thermal ALD of TiSi2 on Si-terminated C49-TiSi2(021) (axes a < c < b) from Ti(N(CH3)2)4, then SiCl4, then H2, doses: 10 Pa for 2 s then 100 Pa for 10 s then 100 Pa for 10 s, with 5 s purges | a mean-field microkinetic model on optB88-vdW//rev-vdW-DF2 (worse than guessing on published processes) (remark: this model missed its lab check; the model has no sink for the precursor's carbon, so any that stays limits growth; no growth of TiSi2, with solid TiN favoured; that may be false, as this functional puts deposition too far uphill) | net areal density of Si atoms added per cycle at 100 °C: 0.00 atoms/nm² | net areal density of Ti atoms added per cycle at 100 °C: 0.00 atoms/nm² | net areal density of Si atoms added per cycle at 200 °C: 0.00 atoms/nm² | net areal density of Ti atoms added per cycle at 200 °C: 0.00 atoms/nm² | net areal density of Si atoms added per cycle at 300 °C: 0.00 atoms/nm² | net areal density of Ti atoms added per cycle at 300 °C: 0.00 atoms/nm²
WSi2 film grown by thermal ALD from sequential W(C6H6)2 and Si3H8 exposures, in that order, on Si-terminated tetragonal-phase WSi2(112), doses: 10 Pa for 2 s then 100 Pa for 10 s, with 5 s purges | a mean-field microkinetic model on rev-vdW-DF2 (worse than guessing on published processes) (remark: this model missed its lab check; the model has no sink for the precursor's carbon, so any that stays limits growth; saturation is unsure, as dense layers rebuild the surface; no growth of WSi2, with solid SiC favoured; that may be false, as this functional puts deposition too far uphill; the lack of growth may be false, as a ligand can't leave in the model) | net areal density of Si atoms added per cycle at 100 °C: 0.00 atoms/nm² | net areal density of W atoms added per cycle at 100 °C: 0.00 atoms/nm² | net areal density of Si atoms added per cycle at 200 °C: 0.00 atoms/nm² | net areal density of W atoms added per cycle at 200 °C: 0.00 atoms/nm²
thermal ALD of TaSi2 on Si-terminated TaSi2(10-12) from TaBr5, then SiH3CH3, doses: 10 Pa for 2 s then 100 Pa for 10 s, with 5 s purges | a mean-field microkinetic model on rev-vdW-DF2 (worse than guessing on published processes) (remark: this model missed its lab check; some by-products' volatility is assumed; saturation is unsure, as dense layers rebuild the surface; no growth of TaSi2, with solid C favoured; that may be false, as this functional puts deposition too far uphill; not yet steady) | net areal density of Si atoms added per cycle at 200 °C: 0.00 atoms/nm² | net areal density of Ta atoms added per cycle at 200 °C: 0.00 atoms/nm²
thermal ALD of TiSi on Si-terminated TiSi(210) (axes b < c < a) from TiBr4, then SiCl4, then H2, doses: 10 Pa for 2 s then 100 Pa for 10 s then 100 Pa for 10 s, with 5 s purges | a mean-field microkinetic model on RPBE//rev-vdW-DF2 (worse than guessing on published processes) (remark: this model missed its lab check; etching; that may be false, as this functional puts deposition too far uphill; etching may be this functional's error) | net areal density of Si atoms added per cycle at 400 °C: -0.34 atoms/nm² | net areal density of Ti atoms added per cycle at 400 °C: -0.34 atoms/nm²